Simulation summary

isolated ZnO(10-10) slab of 6 cation planes built from the P6_3mc wurtzite phase, 2×1 cell, with 1 × (O replaced by 2 F) on each face per 34 Å² cell
functional: one-shot HSE06 on r2SCAN+rVV10 orbitals and geometries
remark: not checked against measurements
surface energy per unit area (mean of both faces, relative to the crystal and free HF and H2O at 0 K): 0.26 J/m^2
energy relative to the bulk wurtzite (P63mc) phase and free HF and H2O at 0 K: 46.2 meV per cation
reaction energy relative to the bare film per O replaced by 2 F, consuming HF and releasing H2O (negative if favorable): -1.561 eV
ionisation energy minus that of the adsorbate-free film (taken from the bulk valence band edge, mean of both sides): 0.80 eV

clean α-Al2O3(0001) slab, C atom (bonded to 3 H and Si; C-Si 1.86 Å) of intact adsorbed SiMe3(OMe), areal coverage of 0.73 per square nanometer
functional: PBEsol ΔSCF on r2SCAN+rVV10 geometries
remark: not checked against measurements; at best metastable, as a reacted form is lower
core-level C 1s binding-energy shift (relative to C bonded to 3 H and Si in gaseous SiMe3(OMe)): 0.33 eV

hexagonal lanthanum sesquioxide in P-3m1, Ta atom occupying a La lattice site (TaLa)
functional: DD-RSH-CAM
remark: spin-orbit coupling matters here, and is left out; less sure for a partly filled d or f shell; r2SCAN misplaces the host's 4f levels; the host's gap may be too wide
(2+/0) thermodynamic transition level above the valence band edge: 5.02 eV
(2+/0) thermodynamic transition level below the conduction band edge: 1.27 eV
(0/2-) thermodynamic transition level above the valence band edge: 5.46 eV
(0/2-) thermodynamic transition level below the conduction band edge: 0.82 eV

Mo(C6H6)2* dissociation into Mo(C6H6)* and C6H6* on H-precovered Mo(110) (11.4 H/nm²), 1.75 nm² of surface per periodic cell
functional: harmonic transition-state theory on rev-vdW-DF2
remark: this method missed its lab check on clean surfaces' barriers; any barrier to entering the layer is left out; DFT didn't follow the whole path; may be too fast, as any rise to the separated fragments isn't counted
log10 of the unblocked reaction probability per gas-surface encounter at 300 °C (no blocking by the layer): 0.0

EtOH adsorbed on hydroxylated rutile SnO2(110), with 4.7 terminal OH and 4.7 bridging OH per nm², molecular adsorption, coverage 0.78 nm⁻²
functional: ωB97M-V//r2SCAN+rVV10
remark: not checked against measurements; depends on the slab's thickness
E_slab+ads − E_slab − E_ads,free: -0.70 eV

HCHO* → CH2* + O* on Ni/Si-terminated NiSi(111)
functional: harmonic transition-state theory on RPBE//rev-vdW-DF2
log10 kf(200 °C) in s⁻¹: 4.5
log10 kf(300 °C) in s⁻¹: 6.0
log10 kf(400 °C) in s⁻¹: 7.1
log10(k_rev/s⁻¹) at 300 °C, per site at unit coverages: -2.3
log10 of the reactive sticking coefficient at 300 °C: 0.0

amorphous phase of In-Ga-Zn-O with 5:1:6 cation stoichiometry, O atom (bonded to 4 Zn; 2.75 Å from the defect) at interstitial H (charge -1; as H on metal; nearest metals Zn at 1.7 Å, Zn at 1.8 Å, Zn at 2.7 Å, Zn at 3.1 Å and Zn at 3.2 Å)
functional: DFT (r2SCAN)
remark: such values missed their lab check; a learned potential made the glass; usually not the lowest form at this charge
¹⁷O NMR quadrupolar coupling parameter C_Q: 1.26 MHz
EFG asymmetry parameter η: 0.31

wurtzite-type AlN with boron substituted on 16.7% of the cation sites, biaxially strained (0%) (0001) film, single Al40B8N48 SQS, coherent polarization reversal through the layered hexagonal phase
functional: DFT (r2SCAN)
remark: not checked against measurements
polarization switching barrier: 359.0 meV per formula unit
reaction energy of polarization switching, E_final − E_initial, without dopant rearrangement: 1.5 meV per formula unit